Simulation summary

SiO2 on the (0001) and (000-1) surfaces of 4H-SiC, C atom (bonded to 1 N at 1.62 Å and 4 Si at 1.84 to 1.88 Å; bonded to the added N; 1.7 Å into the 4H-SiC from the interface at the Si face (0001) of 4H-SiC) at a C dangling bond (backed by three Si, a C adatom over a second-layer C) with N in place of the C (charge +2; 0.1 Å into the 4H-SiC from the interface at the Si face (0001) of 4H-SiC) in a stack
functional: r2SCAN ΔSCF on HSE06 geometries
remark: atoms' shifts narrowly missed their lab check; one small model of the interface
C 1s XPS peak shift toward higher binding energy relative to the mean line inside defect-free 4H-SiC: 2.36 eV

tantalum nitride TaN in P-62m, Co interstitial migration
functional: RPBE on r2SCAN geometries
remark: not checked against measurements
migration barrier Em (∥ [001]): 1.64 eV
Em (3D): 2.59 eV

4H-SiC in P63mc, Si on C's site next to interstitial O, on the hexagonal site of C, net spin 1 μB at charge -1 and 0 μB at charge -2
functional: r2SCAN + one-dimensional multiphonon theory with HSE06 coupling
remark: one charge is never the lowest (negative U); such values missed their lab check badly, and real capture can be far faster
electron capture cross section by direct multiphonon emission at 300 K for the defect in charge state -1: 2.4e-16 cm²

interstitial oxygen just below the Co/Si-terminated (100) surface of CoSi, the most weakly bound atom of an adsorbed layer of 10.3 O atoms/nm² (8 per cell), with the others left on the surface, most stable site up to 2.15 Å deep
functional: rev-vdW-DF2
remark: this method missed its lab check on pure metals; reference state: metastable, as a structure with a displaced host atom lies lower
ΔE relative to on-surface O: 1.22 eV

a shorted capacitor of polar (Pca21) HfO2 (111) between Ru(0001) electrodes, 6 cation planes thick, hcp Ru strained to fit the film, abrupt single-domain model, polarization counted from cubic fluorite, with 1/2 O added and 1/2 H added for each outermost cation at its top interface, at the top electrode
functional: LDA on r2SCAN+rVV10 geometries
remark: the same calculation in r2SCAN+rVV10 missed its lab check; includes any change in the interface's bonding
n-type SBH difference between polarization states (away from minus toward the electrode): 0.16 eV

attack of aqueous OH⁻, accompanied by N(CH3)4⁺, that breaks the Ge–Ge bond of the Ge cluster model GeH(GeH3)2-GeH3, 3 further explicit waters, etchant at 1 mol/L, its parts already together, direct path with no adduct
functional: LC-ωPBE-D3(BJ)/SMD//B3LYP-D4
remark: this method missed its lab check
ΔG(separated reactants → reactant complex) at 25 °C: 23.8 kJ mol⁻¹
G_rel of the intermediate after bond scission and attachment of a new group to the center (25 °C, reference: separated reactants): 93.3 kJ mol⁻¹
ΔG(separated reactants → TS2) at 25 °C (H transfer): 110.3 kJ mol⁻¹
ΔG(separated reactants → product complex) at 25 °C: 38.3 kJ mol⁻¹

a single Zr adatom on Zn(0001)
functional: RPBE
remark: the same calculation in r2SCAN+rVV10 missed its lab check on barriers
hopping diffusion barrier E_hop along the lowest-barrier direction: 0.885 eV

bare Si0.5Ge0.5(100) in the p(2×2) buckled-dimer reconstruction, N atom (in C6H18N3Sn; bonded to 2 C and Sn, and to Si of the surface) of reacted Sn(NMe2)4 (split into C6H18N3Sn (on Ge and Si) and C2H6N (on Si)), coverage 0.82 per nm²
functional: r2SCAN on r2SCAN+rVV10 geometries
remark: one random arrangement of the alloy; other products may be lower
Bader charge on N in the ground state: -1.46 e
N Bader charge (core-hole state, incl. hole charge): -1.32 e
ΔN_Bader of the adsorbate (core-hole state minus ground state, overestimates charge transfer): 0.29

bare anatase-phase TiO2 (101) substrate, Cl atom (bonded to Zr) of intact adsorbed ZrCl4, coverage 0.86 per nm²
functional: HSE06 ΔSCF on r2SCAN+rVV10 geometries
remark: not checked against measurements
Cl 2p3/2 BE shift (reference: Cl attached to Zr in ZrCl4 vapor): -2.55 eV

amorphous In-Ga-Zn oxide (In:Ga:Zn = 2:1:1), O atom (neighbours Ga at 1.93 Å (which has 4 O), Zn at 1.95 Å (4 O), In at 2.14 Å (6 O); 2.53 Å from the defect) at an O vacancy holding one H (charge -1; as H on metal; the missing O was bonded to 1 In, 1 Ga and 1 Zn; nearest metals Zn at 1.5 Å, Ga at 1.8 Å, In at 2.0 Å, Ga at 2.7 Å and Zn at 3.5 Å)
functional: r²SCAN
remark: such values missed their lab check; a learned potential made the glass; the structure isn't a minimum in HSE06; it may ionize in a larger cell; metals trap two of the electrons, and in HSE06 such forms are almost never as stable as charge +1
C_Q(¹⁷O): 4.20 MHz
quadrupolar asymmetry parameter ηQ: 0.34

reaction Rh(EtCp)(chd)* + O* → Rh(chd)* + cyclo[C(CH2CH3)(O)CHCHCHCH]* on Rh(211), chd: 1,3-cyclohexadiene
functional: harmonic transition-state theory on r2SCAN+rVV10//rev-vdW-DF2
remark: the same calculation in rev-vdW-DF2 missed its lab check on barriers; an adsorbate's ring lies on the surface, and has nearly left its metal; a much lower path may exist; only an estimate, as no saddle converged; the slab's lower magnetic state isn't used
log10 of the forward rate constant in s⁻¹ at 200 °C, per site at unit coverages: -15.7
log10 of the forward rate constant in s⁻¹ at 300 °C, per site at unit coverages: -10.6
log10 of the forward rate constant in s⁻¹ at 400 °C, per site at unit coverages: -7.0

gallium nitride GaN, Fe–Li defect pair (Fe_{Ga}–Li_{i}), charge +1, spin 5/2, about Cs symmetry, nucleus: Li with 3 N at 1.93 to 1.94 Å and 6 Ga at 2.31 to 2.40 Å, part of the defect, 3.92 Å from the atom with the most spin
functional: DD-PBE0 on HSE06 geometries
⁷Li isotropic hyperfine coupling constant: 1.57 MHz
anisotropic ⁷Li hyperfine constant b (A∥ = a + 2b): 0.64 MHz
nuclear quadrupole coupling constant of lithium-7: -0.19 MHz
Voronoi atomic spin population ρ: 0.013 electrons

bare β-Ga2O3(010), C atom (bonded to 3 F and C; C-F 1.33 to 1.35 Å, C-C 1.55 Å) of intact adsorbed hexafluoroacetylacetone (enol), coverage 0.73 per nm²
functional: HSE06 ΔSCF on r2SCAN+rVV10 geometries
remark: not checked against measurements; the surface is metastable, as it has a lower form; at best metastable, as a reacted form is lower; a bond of the surface opens
C 1s core-level shift with respect to the C atom of gaseous hexafluoroacetylacetone that is bonded to 3 F and C and lies 1.32, 1.34, 1.35 and 1.54 Å from its heavy neighbours: -1.01 eV

Al diffusion along the Σ19 (331)[1-10] symmetric tilt grain boundary in fcc Cu
functional: r²SCAN
remark: this method missed its lab check
segregation energy relative to the most stable site in bulk Cu (negative = favourable): -0.12 eV

aluminum arsenide AlAs, interstitial P, charge -1
functional: HSE06
remark: from a small supercell, whose images affect the defect strongly
on-site IFC of P (softest axis): 7.1 eV/Å²
P self-force constant in the principal direction of intermediate stiffness: 7.4 eV/Å²
on-site spring constant k_max of phosphorus in the direction of greatest stiffness: 18.8 eV/Å²

ZrO2/SiO2/Si(001), interstitial H (charge +1; 0.9 Å into the Si from the Si/SiO2 interface at the channel's upper face; nearest its centre are H at 0.0 Å, Si at 1.6 Å and Si at 1.6 Å) in a stack
functional: PBEsol on HSE06 geometries
remark: atoms' shifts narrowly missed their lab check; one small model of the interface
defect-induced initial-state Si 2p binding-energy shift averaged over 2 atoms 1.6 Å from the defect center: 1.04 eV
defect-induced O 1s core-level binding-energy shift without final-state effects, for an individual atom 2.4 Å from the defect centre: 0.77 eV
defect-induced O 1s core-level binding-energy shift without final-state effects, for an individual atom 2.5 Å from the defect centre: 0.80 eV
defect-induced initial-state Si 2p binding-energy shift averaged over 2 atoms 3.1 Å from the defect center: 0.32 eV
defect-induced O 1s core-level binding-energy shift without final-state effects, for an individual atom 3.2 Å from the defect centre: 0.36 eV
defect-induced initial-state Si 2p binding-energy shift for one atom 3.2 Å from the defect center (lower-valued of 2 site types at that distance): 0.38 eV

hydroxylated HfO2 (monoclinic) (-111), 2.3 terminal + 2.3 bridging OH/nm^2, reaction O-SiH2(NHtBu)* + H2O → O-SiH2(OH)* + tBuNH2 (co-reactant's ligand exchange; following O-H* + SiH2(NHtBu)2 → O-SiH2(NHtBu)* + tBuNH2; the grafted Si is bonded to two O of the surface), 1.31 nm² cell
functional: transition-state theory on rev-vdW-DF2//r2SCAN+rVV10
remark: r2SCAN+rVV10 missed its lab check on barriers; a higher saddle may lie on the way; the barrier may be largely the molecule's release from another site
common logarithm of the barrier-crossing frequency per free site, in s⁻¹, from the gas at 1 Torr and 300 °C: -4.5
common logarithm of the barrier-crossing frequency per free site, in s⁻¹, from the gas at 1 Torr and 400 °C: -3.5
log10 of the rate constant in s⁻¹ from the adsorbed state at 100 °C: -12.2
log10 of the rate constant in s⁻¹ from the adsorbed state at 200 °C: -6.8
log10 of the rate constant in s⁻¹ from the adsorbed state at 300 °C: -3.3
log10 of the rate constant in s⁻¹ from the adsorbed state at 400 °C: -0.9

gas-phase dissociative ionization e⁻ + TaCl4(SMe) → TaCl3(SMe)⁺ + Cl + 2 e⁻
functional: CCSD(T)//ωB97X-D3(BJ)
remark: not checked against measurements
reaction threshold energy from thermochemistry at 0 K: 10.55 eV

MFM capacitor at V = 0 (film: Pca21 Hf0.5Zr0.5O2 (001), both electrodes: RuO2 (100) with O termination), 8 cation planes thick, ordered alloy, rutile RuO2 strained to fit the film, abrupt single-domain model, polarization counted from cubic fluorite, with 1/2 O added for each outermost cation at its top interface, polarized away from the top interface, at the interface that the polarization points away from
functional: r2SCAN+rVV10
remark: not checked against measurements; the film became distorted at an interface; the film reconstructed here
density of atomic contacts across the interface between film-side Zr and electrode-side O: 3.8 per nm²
length of the shortest contact between zirconium in the film and oxygen in the electrode: 2.12 Å
mean contact distance between the film's zirconium and the electrode's oxygen atoms: 2.43 Å
density of atomic contacts across the interface between film-side Hf and electrode-side O: 2.5 per nm²
length of the shortest contact between hafnium in the film and oxygen in the electrode: 2.17 Å
mean contact distance between the film's hafnium and the electrode's oxygen atoms: 2.24 Å

2H-WSe2, N–N defect pair (N_{Se}–N_{Se}), 2H polytype, at the measured lattice, charge 0, Cs symmetry, local vibrational mode: the 2nd highest of 8, shared by the defect's N and N
functional: HSE06
harmonic wavenumber: 609 cm^-1

tantalum phosphide TaP in I41md, cleavage along the (001) plane, NbAs-type structure, cut between atomic planes 1.90 Å apart, with Ta outermost on one side and P on the other
functional: PBEsol on rescaled r2SCAN geometries
remark: not checked against measurements; may be of another magnetic state; the clean faces are a reconstruction, which may need heat to form
ideal work of separation to form two surfaces relaxed with (1×1) periodicity: 3.88 J/m2

amorphous Ga-Zn oxide (Ga:Zn = 1:5), O atom (bonded to 4 Zn; 2.76 Å from the defect) at interstitial H (charge -1; as H on metal; nearest metals Zn at 1.7 Å, Zn at 1.7 Å, Zn at 2.2 Å, Zn at 2.8 Å and Zn at 3.4 Å)
functional: HSE06 on r2SCAN geometries
remark: such values missed their lab check; a learned potential made the glass; usually not the lowest form at this charge
C_Q(¹⁷O): -1.86 MHz

the reaction Co(tmeda)Cl2* → CoCl2* + tmeda* on Si-terminated CoSi2(111) precovered with 5.4 CH3 per nm², 1.49 nm² cell, tmeda: tetramethylethylenediamine
functional: rev-vdW-DF2
remark: this method missed its lab check on clean surfaces' barriers; the surface itself rearranges; any barrier to entering the layer is left out; DFT didn't follow the whole path
TS energy vs. gas-phase reactant: -1.02 eV

Ir in Fm-3m, vacancy-assisted Os migration, on Ir's site, paired with a vacancy of Ir
functional: optB86b-vdW on r2SCAN geometries
transition-state osmium magnetic moment: 0 Bohr magnetons